1. CaSe₆Sn₄, (100) thin film, ≈9-Å-thick layer with the outermost Se substituted by Te, indices in the ordered crystal's lattice basis: HSE06 calculated band gap 0.00 eV
2. CaPt2Ga2, (100) film, about 8 Å thick (on the ordered crystal's own axes), with Eu for the outermost Ca: HSE06 calculated band gap 0.00 eV
3. orthorhombic PtZn (#59): SG4 calculated band gap 0.00 eV
4. monoclinic Pt₂Se₁₀SnV₂ (#8), two-dimensional crystal, 2L: HSE06+D3(BJ) calculated band gap 0.23 eV
5. MgPd3Au3 (P63/m), (0001) surface, 9.3 Å film: HSE06 calculated band gap 0.00 eV
6. tetragonal Na₂NbO₄Tl(100) surface (#121), 14.7-Å-thick slab: r2SCAN calculated band gap 3.03 eV
7. orthorhombic Lu₂Pd₆Sc₃Y (#71): HSE06 calculated band gap 0.00 eV
8. monoclinic Rb₂SnTe₄Zn₂(010) surface (#12), 8.9-Å-thick slab: HISS+SOC calculated band gap 1.85 eV
9. trigonal In₄NP₃(11-20) surface (#156), 4.0-Å-thick slab: HISS calculated band gap 3.01 eV
10. ZrRh2 (Pnma), (100) surface, 5.5 Å film: HSEsol calculated band gap 0.00 eV
11. orthorhombic CuS₂Y(100) surface (#62), 13.3-Å-thick slab: PBEsol calculated band gap 1.63 eV
12. tetragonal Cd₄MgO₅(001) surface (#87), 9.2-Å-thick slab: HSE06 calculated band gap 1.60 eV
13. IrSi (P21/c), (010) surface, 6.8 Å film: HSE06 calculated band gap 0.00 eV
14. tetragonal Ag₅ScY₄(110) surface (#123), 9.9-Å-thick slab: HSE03 calculated band gap 0.00 eV
15. triclinic AsFe₄O₁₁P (#1): TM (remark: not the ground state) calculated band gap 0.18 eV
16. orthorhombic BaBr₂MgS₂Sr (#63): DD-RSH-CAM calculated band gap 4.27 eV
17. orthorhombic Ag₂SeSiTe₂(010) surface (#36), 11.1-Å-thick slab: HISS calculated band gap 1.92 eV
18. GeS₄Sc₅, (110) thin film, ~12 Å thick ({210} of the parent cubic lattice), outermost Sc replaced by Y: HSE06 calculated band gap 0.00 eV
19. tetragonal Cl₄Cs₂F₂Ge(100) surface (#139), 10.5-Å-thick slab: HSEsol+SOC calculated band gap 4.57 eV
20. tetragonal MgPd₂Zr(110) surface (#123), 4.5-Å-thick slab: HSEsol calculated band gap 0.00 eV
21. Ta4FePt (P4/mcc), (101) surface, 7.9 Å film: HSE06 calculated band gap 0.00 eV
22. trigonal Ca₂SrTe₃ (#164): r2SCAN calculated band gap 2.01 eV
23. monoclinic C₃Nb₂Y₂ (#12): r2SCAN+D3(BJ) calculated band gap 0.00 eV
24. TaNi2Al, (110) film, about 13 Å thick, with Pt for the outermost Ni: HSE06 calculated band gap 0.00 eV
25. NbSn2 (I4/mmm), (100) surface, 9.1 Å film: HSEsol calculated band gap 0.00 eV; vs experimental value: bulk NbSn2 (Fddd): band gap 0 eV (a metal, no gap)
26. HfSeHBr (R3m): HSE06+D3(BJ) calculated band gap 2.69 eV
27. orthorhombic Cu₅IrZr₆ (#65): HISS calculated band gap 0.00 eV
28. BaSrAl2 (Cmcm), (110) surface, 4.4 Å film: PBEsol calculated band gap 0.00 eV
29. trigonal Cu₂MgSrZn₂ (#164): HSE06 calculated band gap 0.00 eV
30. monoclinic Ca₂O₇Ta₂(110) surface (#12), 5.4-Å-thick slab: HSE06 calculated band gap 5.42 eV
31. NaBaHgBi (F-43m), (110) surface, 5.7 Å film: HISS+SOC calculated band gap 0.92 eV
32. C₄Ti₂VW, (11-20) thin film, ~8 Å thick, outermost Ti replaced by Hf: HSE06 calculated band gap 0.00 eV